First-principles data

[r²SCAN+rVV10] Cu3Sn(001)/P(010): shortest interatomic distance across the interface = 2.42 angstrom, interfacial dipole shift = 0.07 eV